According to r2SCAN+rVV10, Cd3SeS2 in Fdd2 has a net magnetic moment of 0.00 μB per atom.

At the r2SCAN+D4 level, Bi2TeS5 in Cmcm shows a net magnetic moment of 0.00 μB per atom.

According to vdW-DF-cx, Cd3Se2S in Cc has a net magnetic moment of 0.00 μB per atom.

At the r²SCAN level, NaLaTa2O7 in I-4m2 shows a net magnetic moment of 0.00 μB per atom.

At the r²SCAN level, BaIn2F8 in C2/m shows a net magnetic moment of 0.00 μB per atom.

According to vdW-DF3-opt2, LiBa2Pd in P63/mmc has a net magnetic moment of 0.00 μB per atom.

According to r²SCAN, La3RhSe2 in Immm has a net magnetic moment of 0.00 μB per atom.

According to vdW-DF3-opt2, Ruddlesden-Popper strontium orthotitanate has a net magnetic moment of 0.00 μB per atom.

According to r²SCAN, V5Ga2C3 in R-3m has a net magnetic moment of 0.00 μB per atom.

According to r²SCAN, Zr6MoZn5 in Cmmm has a net magnetic moment of 0.00 μB per atom.

At the r²SCAN level, Sc5SeS4 in R-3m shows a net magnetic moment of 0.00 μB per atom.

According to r2SCAN+rVV10, ZnAlON in Pca21 has a net magnetic moment of 0.00 μB per atom.

According to r²SCAN, InGe3C3N in Pm has a net magnetic moment of 0.00 μB per atom.

At the r²SCAN level, BaMg2(AsO4)2 in R-3 shows a net magnetic moment of 0.00 μB per atom.

At the r²SCAN level, Nd4Hg3 in R-3 (remark: 4f moments left out) shows a net magnetic moment of 0.27 μB per atom.

At the r2SCAN+rVV10 level, Au3AsTe4 in Pmn21 shows a net magnetic moment of 0.00 μB per atom.

According to r²SCAN, CaCu2O2 in I41/amd has a net magnetic moment of 0.00 μB per atom.

At the r²SCAN level, Mg2PbN in P-3m1 (remark: the magnetic order is undecided) shows a net magnetic moment of 0.05 μB per atom.

At the r²SCAN level, CaGd2O4 in Pnma shows a net magnetic moment of 0.00 μB per atom.

According to r²SCAN, Ag2CuSbS4 in I-4 has a net magnetic moment of 0.00 μB per atom.

According to r²SCAN, Tb4PtZn3 in P4/mmm (remark: 4f moments left out) has a net magnetic moment of 0.00 μB per atom.

At the r²SCAN level, SrLaBi in I4/mmm (remark: the magnetic order is undecided) shows a net magnetic moment of 0.24 μB per atom.

At the HSE level, AgCd2AlTe4 in I-42m shows a net magnetic moment of 0.00 μB per atom.

At the r2SCAN+rVV10 level, Sc2SiS in Cmcm shows a net magnetic moment of 0.00 μB per atom.

According to r²SCAN, ZnBe3Se4 in P-43m has a net magnetic moment of 0.00 μB per atom.

At the HSE level, CaTi4N6 in Cmcm shows a net magnetic moment of 0.00 μB per atom.

At the revTPSS level, NiAs-type chromium antimonide shows a net magnetic moment of 0.00 μB per atom.

According to r2SCAN+rVV10, Hg2In2Te in R-3m has a net magnetic moment of 0.00 μB per atom.

According to r²SCAN, ScPt2Si in Cmcm has a net magnetic moment of 0.00 μB per atom.

At the rev-vdW-DF2 level, MgIn8 in I4/mmm shows a net magnetic moment of 0.00 μB per atom.

At the r2SCAN+rVV10 level, In3AsSe6 in P-1 shows a net magnetic moment of 0.00 μB per atom.

According to HSE06+D3, PbSnTeSe in R3m has a net magnetic moment of 0.00 μB per atom.